## CaSi (Pnma), (101) surface
RPBE results
E_ads(N) from RPBE: -1.18 eV

## IrRh2Re (Cmcm, No. 63), (010) surface plane
RPBE results
E_ads(N) from RPBE: -0.56 eV
E_ads(O) from RPBE: -0.37 eV
RPBE adsorption energy difference E_ads(N) − E_ads(O): -0.19 eV

## W7B2 (Cmmm, No. 65), (010) surface plane
RPBE results
E_ads(N) from RPBE: -1.12 eV
E_ads(O) from RPBE: -0.51 eV
RPBE adsorption energy difference E_ads(N) − E_ads(O): -0.61 eV

## Ni3OsIr2Pt2 (P4/mmm), (104) surface
RPBE results
E_ads(N) from RPBE: -0.46 eV
E_ads(O) from RPBE: 0.36 eV
RPBE adsorption energy difference E_ads(N) − E_ads(O): -0.82 eV

## La2PdAu (P21/m), (210) surface
RPBE results
E_ads(N) from RPBE: -1.11 eV

## DyNi4P2 (P42/mnm), (211) surface
RPBE results
E_ads(N) from RPBE: 0.34 eV
E_ads(O) from RPBE: -0.38 eV
RPBE adsorption energy difference E_ads(N) − E_ads(O): 0.71 eV

## PdHfMgLi (P4/nmm, No. 129), (001) surface plane
RPBE results
E_ads(N) from RPBE: -0.70 eV

## RhThSbN (P4/nmm, No. 129), (001) surface plane
RPBE results
E_ads(N) from RPBE: 0.13 eV

## Ir2ReB2 (I4/mmm, No. 139), (103) surface plane
RPBE results
E_ads(N) from RPBE: -1.21 eV
E_ads(O) from RPBE: -0.88 eV
RPBE adsorption energy difference E_ads(N) − E_ads(O): -0.33 eV

## Ru2SmB2 (Fddd, No. 70), (111) surface plane
RPBE results
E_ads(N) from RPBE: -0.86 eV

## TmNi2B2C (I4/mmm), (112) surface
RPBE results
E_ads(N) from RPBE: -0.20 eV

## Rh4B (Pm-3m, No. 221), (100) surface plane
RPBE results
E_ads(N) from RPBE: -0.50 eV
E_ads(O) from RPBE: -0.36 eV
RPBE adsorption energy difference E_ads(N) − E_ads(O): -0.15 eV

## Cu2ThSi2 (I4/mmm, No. 139), (103) surface plane
RPBE results
E_ads(N) from RPBE: -1.02 eV

## FeB-type CuYb, (210) surface plane
RPBE results
E_ads(N) from RPBE: -0.47 eV